Relaxed structures from a DFT study of La on Hf's site near the interface of monoclinic HfO2(001) on amorphous SiO2

They can include metastable forms and reference structures, such as a clean host or a free molecule. Learned potentials proposed many of the starting structures, and made any amorphous part.

A periodic cell (Hf49LaO178Si39, charge +2, net moment 1 μB), relaxed in r2SCAN:
267
Lattice="11.4649 0 0 0.1224 11.5557 0 0 0 26.6217" pbc="T T T"
O 0.545 4.041 0.018
O 10.445 1.831 0.067
O 1.159 6.683 0.142
O 2.952 8.682 0.086
O 3.415 11.335 0.081
O 7.846 8.983 0.184
O 5.864 4.373 0.343
O 0.632 9.236 0.446
O 2.757 2.277 0.502
Hf 5.612 11.417 0.49
O 9.618 5.206 0.576
O 7.397 0.066 0.8
La 4.131 6.76 0.883
Hf 10.103 8.965 0.92
Hf 7.627 4.47 1.108
Hf 0.735 2.22 1.19
O 7.326 6.624 1.293
Hf 9.11 0.763 1.38
Hf 4.596 3.136 1.416
Hf 0.197 5.569 1.541
O 5.378 9.588 1.521
Hf 2.384 10.068 1.536
O 8.158 2.635 1.677
O 1.171 0.304 1.773
O 3.49 4.783 1.809
O 10.691 7.312 2.008
Hf 6.975 8.56 1.996
O 5.413 1.408 2.374
O 10.129 10.706 2.403
O 0.893 3.722 2.541
O 7.807 6.067 2.586
O 3.163 8.388 2.638
O 10.762 1.742 2.709
O 8.828 8.653 2.748
O 6.267 4.029 2.79
O 1.584 6.229 2.929
O 3.761 10.931 2.881
O 5.683 7.411 3.158
O 8.195 0.594 3.33
O 3.501 2.797 3.28
O 10.366 5.104 3.264
O 1.153 9.713 3.267
Hf 7.108 2.276 3.63
Hf 0.336 11.553 3.636
Hf 2.564 4.589 3.707
Hf 9.612 6.919 3.75
Hf 4.675 9.287 3.716
O 6.718 9.777 3.86
Hf 3.967 1.024 4.046
Hf 10.834 3.327 4.137
Hf 1.736 7.914 4.141
Hf 8.743 10.323 4.077
Hf 6.236 5.641 4.192
O 1.921 0.757 4.447
O 8.807 3.075 4.452
O 4.27 5.348 4.516
O 11.237 7.545 4.642
O 5.882 1.266 5.042
O 1.272 3.605 5.125
O 8.181 5.921 5.079
O 10.562 10.547 5.084
O 3.621 8.221 5.178
O 11.112 1.461 5.334
O 6.545 3.778 5.372
O 8.95 8.377 5.387
O 4.477 10.636 5.362
O 2.036 6.063 5.477
O 3.593 1.998 5.944
O 8.218 11.207 5.889
O 10.463 4.368 5.972
O 5.917 6.652 5.989
O 1.361 8.96 5.982
Hf 1.564 1.72 6.285
Hf 8.452 4.05 6.317
Hf 3.888 6.341 6.394
Hf 10.833 8.621 6.388
Hf 6.253 11.012 6.368
Hf 9.873 0.408 6.702
Hf 5.298 2.748 6.721
Hf 0.738 5.038 6.798
Hf 7.686 7.349 6.761
Hf 3.097 9.637 6.78
O 6.665 9.123 7.04
O 8.91 2.208 7.09
O 2.132 11.424 7.066
O 4.363 4.528 7.16
O 11.301 6.845 7.265
O 6.185 1.028 7.673
O 1.641 3.337 7.729
O 8.543 5.65 7.749
O 10.864 10.279 7.682
O 3.977 7.941 7.787
O 0.064 1.281 7.938
O 6.997 3.614 7.993
O 9.326 8.195 8.03
O 4.771 10.52 7.965
O 2.431 5.899 8.076
O 8.788 0.078 8.495
O 4.291 2.432 8.569
O 2.027 9.3 8.609
O 11.141 4.698 8.655
O 6.638 7.032 8.669
Hf 7.904 1.879 8.911
Hf 5.652 8.796 8.945
Hf 1.065 11.117 8.889
Hf 3.314 4.186 8.986
Hf 10.214 6.515 9.078
Hf 4.677 0.597 9.319
Hf 0.15 2.877 9.376
Hf 7.084 5.2 9.427
Hf 9.367 9.832 9.356
Hf 2.468 7.498 9.459
O 2.686 0.262 9.672
O 7.373 9.564 9.69
O 9.622 2.441 9.864
O 5.067 4.9 9.878
O 0.496 7.113 9.956
O 11.263 10.102 10.242
O 6.576 0.854 10.259
O 2.033 3.128 10.31
O 8.949 5.381 10.395
O 4.393 7.734 10.426
O 0.44 0.979 10.539
O 7.316 3.303 10.538
O 5.139 10.222 10.531
O 2.784 5.583 10.669
O 9.625 7.954 10.708
O 4.303 1.588 11.116
O 8.96 10.986 11.11
O 2.089 8.768 11.213
O 11.267 3.798 11.302
Hf 2.294 1.167 11.549
O 6.696 6.102 11.53
Hf 9.208 3.642 11.603
Hf 7.063 10.496 11.586
Hf 4.702 5.908 11.662
Hf 11.466 8.353 11.712
Hf 6.123 2.213 11.808
Hf 10.597 0.036 11.859
Hf 1.601 4.494 12.007
Hf 3.957 9.446 11.972
O 7.461 8.768 12.336
O 2.99 11.059 12.303
Hf 8.367 7.053 12.378
O 4.959 3.845 12.522
O 1.53 7.234 12.62
O 9.629 1.684 12.816
O 10.914 9.9 12.756
O 7.208 0.695 12.88
O 2.523 2.845 12.881
O 0.712 0.667 13.139
O 7.603 3.103 13.05
O 9.409 4.955 13.08
O 10.449 7.154 13.141
O 4.112 7.698 13.078
O 5.465 10.515 13.098
O 3.21 5.444 13.25
O 4.771 1.566 13.641
Si 3.985 3.046 13.588
O 0.575 5.09 13.56
Si 8.237 1.736 13.671
Si 2.772 6.951 13.668
Si 10.594 5.685 13.927
Si 5.055 0.029 14.292
O 8.094 6.942 14.344
O 1.593 9.853 14.288
Si 0.854 11.329 14.492
O 3.837 3.517 15.074
O 2.335 7.447 15.137
O 3.951 10.974 15.1
O 10.818 11.087 15.096
O 8.2 1.709 15.286
O 6.172 0.244 15.412
O 10.464 5.414 15.512
O 8.963 9.159 15.492
Si 1.596 8.839 15.574
O 1.589 0.483 15.688
Si 8.253 7.703 15.752
O 11.504 8.66 15.933
Si 10.342 9.812 16.003
Si 6.893 1.411 16.263
Si 2.926 11.159 16.331
O 5.983 2.759 16.399
O 6.791 7.873 16.386
Si 4.6 3.622 16.493
O 4.78 5.209 16.706
O 2.398 9.662 16.73
O 9.092 6.946 16.941
Si 10.309 5.89 17.065
O 0.222 6.588 17.539
O 10.201 10.324 17.507
O 3.485 0.383 17.552
O 3.557 3.033 17.561
O 4.61 7.753 17.646
O 7.209 0.828 17.729
Si 6.127 8.348 17.768
O 6.379 9.933 17.838
Si 4.25 6.185 17.9
O 2.679 6.018 18.127
O 10.051 4.734 18.212
Si 3.125 1.731 18.4
O 1.549 1.705 18.708
Si 7.054 11.105 18.729
Si 1.255 6.395 18.766
Si 10.079 10.604 19.083
O 5.077 5.661 19.185
O 6.725 7.717 19.151
O 10.778 0.388 19.43
O 8.487 10.729 19.4
O 1.374 7.754 19.608
O 4.029 1.758 19.719
Si 10.754 4.409 19.68
O 0.698 5.208 19.708
Si 0.415 1.484 19.852
O 10.772 9.398 19.918
O 5.944 11.364 19.868
O 11.051 2.856 19.961
Si 6.218 6.445 20.011
O 7.457 5.474 20.313
Si 0.76 8.942 20.487
O 1.841 10.161 20.453
Si 4.853 0.785 20.704
O 9.853 4.882 20.945
O 1.198 1.027 21.221
O 5.505 6.83 21.427
O 5.902 1.675 21.541
O 3.7 0.015 21.577
Si 8.378 5.014 21.557
Si 2.218 11.263 21.595
O 5.28 4.181 21.884
O 0.592 8.488 22.039
O 7.797 3.591 22.145
Si 6.29 3.003 22.346
Si 5.037 5.678 22.462
O 8.312 6.17 22.726
O 3.517 5.756 22.93
O 1.754 10.616 23.035
Si 0.823 9.309 23.409
O 5.953 5.808 23.802
O 6.05 2.547 23.9
Si 7.372 6.515 24.01
O 10.866 9.766 24.019
O 10.123 0.671 24.301
O 1.653 4.776 24.313
O 11.239 2.983 24.378
Si 3.186 5.227 24.434
O 7.119 8.066 24.388
O 8.345 10.326 24.459
O 3.529 1.425 24.586
O 1.433 8.354 24.562
O 10.648 5.476 24.79
Si 9.855 10.727 24.791
Si 4.774 2.481 24.865
O 4.045 3.906 24.876
Si 0.316 4.364 25.038
Si 11.062 1.615 25.166
O 8.065 5.819 25.327
Si 7.292 9.413 25.281
O 3.514 6.361 25.482
O 5.96 10.286 25.531
O 1.092 1.067 25.659
Si 9.595 6.111 25.825
Si 2.717 1.091 25.946
O 9.938 7.657 26.039
Si 1.522 8.136 26.155
O 5.241 1.88 26.341
O 9.978 10.756 26.424

A periodic cell (Hf49LaO178Si39, charge +2, net moment 1 μB), relaxed in r2SCAN:
267
Lattice="11.4649 0 0 0.1224 11.5557 0 0 0 26.6217" pbc="T T T"
O 0.531 4.093 0.028
O 10.447 1.817 0.1
O 1.224 6.746 0.091
O 2.973 8.76 0.073
O 7.961 8.881 0.149
O 3.453 11.358 0.082
O 5.984 4.038 0.165
O 2.747 2.28 0.539
O 0.64 9.264 0.468
O 9.594 5.306 0.568
O 7.372 0.172 0.72
O 6.319 6.372 0.688
Hf 5.601 11.271 0.729
Hf 10.071 9.023 0.96
La 3.953 6.802 1.069
Hf 0.726 2.223 1.211
Hf 7.639 4.653 1.193
Hf 9.051 0.816 1.402
Hf 4.581 3.058 1.485
Hf 0.166 5.576 1.608
Hf 2.382 10.11 1.571
O 8.193 2.758 1.722
Hf 7.032 7.896 1.721
O 5.728 9.446 1.738
O 1.18 0.321 1.784
O 3.521 4.723 1.792
O 10.7 7.348 2.019
O 5.457 1.405 2.416
O 10.09 10.704 2.397
O 0.905 3.741 2.542
O 10.77 1.75 2.728
O 7.884 6.091 2.673
O 3.199 8.457 2.653
O 8.669 8.623 2.742
O 3.961 10.946 2.714
O 6.22 4.064 2.76
O 1.678 6.255 2.853
O 8.151 0.603 3.316
O 3.501 2.768 3.31
O 10.424 5.127 3.275
O 5.736 7.423 3.297
O 1.175 9.735 3.271
Hf 7.126 2.328 3.649
Hf 0.191 0.003 3.659
Hf 2.6 4.583 3.729
Hf 4.832 9.279 3.722
Hf 9.55 6.933 3.77
Hf 3.991 0.982 4.077
Hf 8.683 10.309 4.094
Hf 10.858 3.329 4.163
Hf 6.336 5.636 4.217
Hf 1.764 7.932 4.157
O 1.942 0.715 4.431
O 6.663 9.975 4.382
O 8.842 3.081 4.473
O 4.317 5.348 4.484
O 11.258 7.545 4.617
O 5.886 1.3 5.045
O 1.307 3.597 5.12
O 10.55 10.536 5.061
O 8.248 5.919 5.203
O 3.667 8.213 5.173
O 11.144 1.451 5.331
O 4.382 10.676 5.337
O 6.593 3.772 5.363
O 2.062 6.051 5.44
O 8.961 8.376 5.384
O 8.277 11.258 5.923
O 3.604 1.98 5.951
O 10.502 4.347 5.991
O 5.956 6.62 6.022
O 1.382 8.951 5.971
Hf 1.593 1.701 6.293
Hf 6.287 10.933 6.285
Hf 8.488 4.045 6.358
Hf 3.93 6.33 6.376
Hf 10.854 8.605 6.372
Hf 9.904 0.398 6.714
Hf 5.332 2.714 6.72
Hf 0.774 5.035 6.805
Hf 7.719 7.329 6.81
Hf 3.127 9.627 6.77
O 8.961 2.209 7.114
O 4.377 4.506 7.139
O 6.705 9.101 7.089
O 2.136 11.405 7.06
O 11.322 6.834 7.259
O 6.219 1.006 7.657
O 1.663 3.324 7.723
O 10.892 10.26 7.671
O 8.579 5.625 7.812
O 4.003 7.92 7.785
O 0.099 1.274 7.944
O 4.785 10.496 7.938
O 7.014 3.605 7.99
O 9.355 8.18 8.032
O 2.451 5.887 8.058
O 8.838 0.074 8.519
O 4.314 2.414 8.56
O 2.048 9.283 8.605
O 11.176 4.692 8.664
O 6.662 7.017 8.694
Hf 7.918 1.858 8.906
Hf 5.672 8.788 8.947
Hf 1.089 11.101 8.888
Hf 3.338 4.169 8.97
Hf 10.237 6.5 9.089
Hf 4.714 0.574 9.292
Hf 0.166 2.863 9.378
Hf 7.107 5.184 9.449
Hf 2.49 7.484 9.45
Hf 9.386 9.82 9.358
O 2.713 0.249 9.657
O 7.395 9.555 9.698
O 9.64 2.432 9.874
O 5.082 4.886 9.872
O 0.519 7.104 9.954
O 11.281 10.091 10.24
O 6.599 0.835 10.258
O 2.052 3.117 10.303
O 8.973 5.38 10.432
O 4.407 7.721 10.429
O 0.465 0.964 10.537
O 7.336 3.287 10.538
O 5.155 10.213 10.523
O 2.798 5.57 10.658
O 9.643 7.945 10.705
O 4.328 1.571 11.101
O 8.979 10.967 11.121
O 2.105 8.76 11.205
O 11.286 3.782 11.309
Hf 2.323 1.158 11.533
O 6.706 6.082 11.528
Hf 9.228 3.626 11.612
Hf 7.081 10.483 11.588
Hf 4.71 5.899 11.653
Hf 11.481 8.348 11.706
Hf 6.138 2.198 11.802
Hf 10.617 0.031 11.855
Hf 1.617 4.484 12
Hf 3.973 9.437 11.966
O 7.47 8.748 12.328
O 3.003 11.048 12.298
Hf 8.378 7.033 12.37
O 4.974 3.834 12.511
O 1.54 7.228 12.612
O 9.642 1.669 12.824
O 10.94 9.895 12.754
O 7.218 0.683 12.884
O 2.54 2.837 12.876
O 0.728 0.667 13.135
O 7.615 3.091 13.051
O 9.424 4.938 13.096
O 10.454 7.147 13.137
O 4.12 7.696 13.082
O 5.475 10.504 13.101
O 3.223 5.441 13.241
O 4.778 1.558 13.641
Si 4.001 3.042 13.581
O 0.593 5.083 13.559
Si 8.246 1.724 13.674
Si 2.78 6.947 13.661
Si 10.613 5.681 13.921
Si 5.06 0.02 14.291
O 8.063 6.934 14.334
O 1.603 9.854 14.285
Si 0.86 11.328 14.484
O 3.865 3.537 15.06
O 2.332 7.441 15.13
O 3.956 10.973 15.107
O 10.819 11.09 15.084
O 8.203 1.702 15.291
O 6.175 0.238 15.415
O 10.479 5.439 15.51
O 8.958 9.153 15.452
Si 1.594 8.835 15.565
O 1.588 0.478 15.688
Si 8.221 7.714 15.73
O 11.499 8.663 15.918
Si 10.332 9.809 15.976
Si 6.893 1.407 16.263
Si 2.921 11.15 16.331
O 5.986 2.756 16.406
O 6.769 7.926 16.378
Si 4.604 3.62 16.491
O 4.786 5.201 16.744
O 2.392 9.653 16.728
O 9.043 6.947 16.923
Si 10.274 5.912 17.052
O 3.542 3.022 17.536
O 10.157 10.318 17.479
O 3.464 0.371 17.564
O 0.156 6.641 17.566
O 4.572 7.753 17.619
O 7.198 0.826 17.734
Si 6.082 8.363 17.762
Si 4.196 6.193 17.895
O 6.31 9.949 17.874
O 2.616 6.021 18.07
O 10.017 4.74 18.181
Si 3.094 1.732 18.382
O 1.512 1.724 18.667
Si 7.024 11.116 18.741
Si 1.215 6.409 18.757
Si 10.049 10.602 19.053
O 4.951 5.707 19.238
O 6.658 7.72 19.151
O 10.745 0.391 19.394
O 8.46 10.717 19.395
Si 10.708 4.421 19.649
O 1.381 7.755 19.616
O 3.98 1.775 19.716
O 0.654 5.22 19.699
Si 0.373 1.501 19.805
O 11.002 2.867 19.925
O 10.757 9.397 19.882
O 5.939 11.42 19.898
Si 6.135 6.465 20.024
O 7.361 5.464 20.285
O 1.811 10.183 20.433
Si 0.742 8.954 20.462
Si 4.806 0.818 20.713
O 9.785 4.891 20.901
O 1.159 1.062 21.176
Si 8.313 5.03 21.515
O 5.469 6.862 21.466
O 3.651 0.035 21.574
O 5.808 1.728 21.585
Si 2.167 11.299 21.566
O 5.206 4.235 21.976
O 0.564 8.511 22.019
O 7.736 3.617 22.129
Si 6.234 3.046 22.38
Si 5.014 5.742 22.537
O 8.248 6.203 22.66
O 3.495 5.859 23.044
O 1.658 10.685 23.005
Si 0.749 9.365 23.372
O 6.042 2.613 23.945
O 5.934 5.889 23.868
Si 7.378 6.581 23.984
O 10.764 9.746 23.969
O 1.604 4.563 24.213
O 10.125 0.652 24.304
O 7.143 8.137 24.321
O 11.107 2.972 24.424
Si 3.058 5.16 24.432
O 1.424 8.466 24.538
O 8.264 10.414 24.516
O 3.54 1.514 24.622
O 10.707 5.521 24.771
Si 9.806 10.727 24.794
Si 4.792 2.547 24.935
O 4.054 3.995 24.954
Si 0.266 4.324 25.037
Si 11.04 1.587 25.197
O 8.147 5.913 25.255
Si 7.282 9.408 25.323
O 3.065 6.334 25.559
O 1.102 1.098 25.663
O 5.92 10.163 25.723
Si 9.653 6.185 25.786
Si 2.733 1.111 25.967
O 10.087 7.695 26.035
Si 1.538 8.258 26.119
O 5.235 1.909 26.4
O 9.985 10.754 26.418

A periodic cell (Hf49LaO178Si39, charge +3), relaxed in r2SCAN:
267
Lattice="11.4649 0 0 0.1224 11.5557 0 0 0 26.6217" pbc="T T T"
O 0.547 4.033 0.016
O 10.444 1.823 0.065
O 1.157 6.679 0.142
O 2.958 8.672 0.089
O 3.416 11.327 0.085
O 7.845 8.973 0.18
O 5.856 4.378 0.343
O 0.639 9.23 0.448
O 2.762 2.268 0.509
Hf 5.615 11.408 0.476
O 9.626 5.203 0.581
O 7.396 0.046 0.82
La 4.148 6.75 0.863
Hf 10.109 8.96 0.913
Hf 7.629 4.47 1.092
Hf 0.737 2.214 1.182
O 7.328 6.623 1.295
Hf 9.112 0.757 1.376
Hf 4.595 3.133 1.412
Hf 0.2 5.565 1.534
O 5.377 9.588 1.529
Hf 2.389 10.058 1.535
O 8.152 2.631 1.671
O 1.171 0.294 1.775
O 3.489 4.781 1.81
O 10.693 7.31 2.011
Hf 6.98 8.563 1.99
O 5.417 1.412 2.381
O 10.135 10.703 2.408
O 0.897 3.718 2.539
O 7.815 6.061 2.582
O 3.168 8.379 2.643
O 10.764 1.74 2.706
O 8.827 8.655 2.75
O 6.27 4.032 2.786
O 1.579 6.228 2.936
O 3.762 10.928 2.888
O 5.698 7.414 3.167
O 8.205 0.595 3.336
O 3.507 2.796 3.292
O 10.372 5.102 3.27
O 1.164 9.708 3.287
Hf 7.106 2.271 3.613
Hf 0.338 11.545 3.628
Hf 2.565 4.585 3.699
Hf 9.617 6.916 3.741
Hf 4.677 9.282 3.715
O 6.717 9.789 3.881
Hf 3.969 1.018 4.044
Hf 10.837 3.32 4.125
Hf 1.741 7.904 4.144
Hf 8.746 10.322 4.074
Hf 6.24 5.639 4.178
O 1.923 0.759 4.449
O 8.807 3.077 4.446
O 4.273 5.354 4.509
O 11.238 7.549 4.646
O 5.882 1.257 5.043
O 1.274 3.592 5.129
O 8.181 5.917 5.077
O 10.568 10.535 5.094
O 3.625 8.213 5.186
O 11.111 1.454 5.33
O 6.542 3.77 5.366
O 8.947 8.371 5.389
O 4.464 10.623 5.374
O 2.037 6.05 5.48
O 8.225 11.202 5.895
O 3.596 1.971 5.97
O 10.465 4.361 5.974
O 5.922 6.638 5.996
O 1.373 8.918 6.035
Hf 1.566 1.706 6.277
Hf 8.453 4.049 6.296
Hf 6.258 11.008 6.349
Hf 3.897 6.335 6.377
Hf 10.834 8.617 6.385
Hf 9.88 0.409 6.69
Hf 5.306 2.742 6.71
Hf 7.688 7.348 6.749
Hf 0.736 5.026 6.783
Hf 3.11 9.626 6.789
O 6.658 9.116 7.039
O 8.912 2.209 7.084
O 4.345 4.513 7.149
O 2.102 11.385 7.058
O 11.297 6.831 7.266
O 6.191 1.02 7.67
O 1.648 3.334 7.733
O 8.544 5.653 7.747
O 10.873 10.277 7.693
O 3.979 7.924 7.798
O 0.065 1.283 7.936
O 6.999 3.62 7.982
O 9.333 8.197 8.029
O 4.771 10.519 7.965
O 2.427 5.898 8.077
O 8.799 0.09 8.491
O 4.34 2.449 8.598
O 11.155 4.697 8.671
O 6.641 7.038 8.682
O 2.087 9.307 8.738
Hf 7.907 1.886 8.896
Hf 5.658 8.8 8.934
Hf 1.071 11.109 8.888
Hf 3.31 4.162 8.967
Hf 10.214 6.506 9.06
Hf 4.688 0.593 9.306
Hf 9.372 9.85 9.327
Hf 0.149 2.862 9.366
Hf 7.089 5.198 9.404
Hf 2.461 7.439 9.437
O 2.683 0.351 9.601
O 7.383 9.591 9.666
O 9.619 2.443 9.87
O 5.052 4.927 9.863
O 0.476 7.16 9.971
O 6.589 0.866 10.261
O 2.042 3.093 10.309
O 11.269 10.083 10.261
O 8.947 5.376 10.378
O 0.439 0.966 10.534
O 7.306 3.315 10.531
O 4.357 7.763 10.46
O 5.168 10.231 10.522
O 2.748 5.568 10.668
O 9.564 7.963 10.715
O 8.975 11.003 11.093
O 4.313 1.524 11.151
O 11.271 3.759 11.319
Hf 2.302 1.137 11.524
O 6.683 6.091 11.54
O 2.077 8.47 11.547
Hf 9.204 3.659 11.595
Hf 4.701 5.89 11.643
Hf 7.087 10.531 11.555
Hf 11.315 8.394 11.707
Hf 6.128 2.221 11.803
Hf 10.593 0.079 11.869
Hf 1.603 4.435 11.991
Hf 4.08 9.44 12.015
O 2.868 10.891 12.083
O 7.379 8.776 12.315
Hf 8.306 7.068 12.399
O 4.931 3.844 12.504
O 1.632 7.441 12.512
O 9.634 1.699 12.836
O 10.855 9.938 12.773
O 7.213 0.712 12.882
O 2.521 2.813 12.896
O 7.609 3.121 13.043
O 0.741 0.66 13.139
O 9.434 4.991 13.056
O 4.165 7.695 13.139
O 5.456 10.561 13.094
O 3.175 5.469 13.216
O 10.408 7.228 13.169
O 0.611 5.284 13.448
Si 3.983 3.041 13.597
O 4.784 1.58 13.664
Si 8.235 1.756 13.683
Si 2.825 6.964 13.694
Si 10.604 5.739 13.906
Si 5.066 0.054 14.32
O 8.052 6.95 14.348
O 1.568 9.861 14.288
Si 0.839 11.339 14.506
O 3.843 3.564 15.063
O 2.261 7.441 15.109
O 3.927 10.998 15.066
O 10.799 11.11 15.1
O 8.187 1.728 15.294
O 6.18 0.238 15.437
O 10.516 5.422 15.481
O 8.95 9.163 15.479
Si 1.567 8.855 15.579
O 1.575 0.482 15.704
Si 8.245 7.708 15.761
O 11.483 8.69 15.956
Si 10.313 9.837 16.012
Si 6.891 1.422 16.287
Si 2.925 11.163 16.331
O 5.967 2.76 16.396
O 6.794 7.872 16.41
Si 4.592 3.635 16.499
O 4.784 5.218 16.721
O 2.415 9.654 16.712
O 9.111 6.934 16.909
Si 10.336 5.889 17.046
O 3.503 0.385 17.537
O 3.537 3.031 17.543
O 0.242 6.597 17.521
O 10.152 10.351 17.508
O 7.207 0.841 17.749
O 4.613 7.764 17.657
Si 6.13 8.358 17.79
O 6.39 9.942 17.84
Si 4.257 6.195 17.919
O 2.684 6.025 18.127
O 10.072 4.734 18.187
Si 3.127 1.727 18.397
O 1.554 1.676 18.704
Si 7.05 11.111 18.747
Si 1.261 6.408 18.764
Si 10.066 10.615 19.094
O 5.081 5.672 19.201
O 6.726 7.731 19.171
O 10.772 0.394 19.434
O 8.478 10.741 19.427
O 1.378 7.772 19.597
O 4.039 1.765 19.708
Si 10.761 4.415 19.668
O 0.698 5.225 19.704
Si 0.416 1.484 19.851
O 11.067 2.864 19.94
O 10.77 9.4 19.905
O 5.927 11.357 19.873
Si 6.224 6.453 20.029
O 7.462 5.48 20.317
Si 0.757 8.952 20.483
O 1.833 10.175 20.453
Si 4.846 0.79 20.708
O 9.854 4.878 20.93
O 1.19 1.037 21.227
O 5.515 6.832 21.447
O 5.904 1.672 21.54
O 3.69 0.03 21.58
Si 8.385 5.006 21.555
Si 2.21 11.272 21.6
O 5.288 4.179 21.882
O 0.589 8.492 22.034
O 7.804 3.581 22.138
Si 6.296 2.999 22.344
Si 5.042 5.671 22.469
O 8.319 6.151 22.736
O 3.52 5.744 22.931
O 1.747 10.62 23.038
Si 0.823 9.307 23.408
O 5.955 5.791 23.813
O 6.053 2.546 23.9
Si 7.374 6.497 24.014
O 10.868 9.752 24.03
O 10.127 0.66 24.299
O 1.652 4.761 24.307
O 11.233 2.975 24.375
Si 3.183 5.215 24.43
O 7.123 8.048 24.39
O 8.345 10.317 24.457
O 3.535 1.416 24.59
O 1.44 8.351 24.559
O 10.651 5.471 24.79
Si 9.855 10.718 24.79
Si 4.777 2.475 24.864
O 4.043 3.898 24.886
Si 0.315 4.355 25.033
Si 11.062 1.608 25.163
O 8.065 5.804 25.339
Si 7.294 9.399 25.274
O 3.5 6.353 25.48
O 5.961 10.273 25.527
O 1.093 1.069 25.667
Si 9.599 6.103 25.825
Si 2.72 1.084 25.947
O 9.938 7.651 26.041
Si 1.529 8.13 26.151
O 5.247 1.875 26.343
O 9.973 10.751 26.426
